At the PBEsol level, tetragonal Sr2Ir2AlSi in P4mm (biaxial ε∥ = -3%, (001) plane) shows a theoretical band gap of 0.0 eV.
According to PBEsol, In5P4As in Imm2 has a longitudinal speed of sound in a polycrystal of 4.624 km/s, a transverse speed of sound in a polycrystal of 2.509 km/s and an elastic Debye temperature of 281.6 K.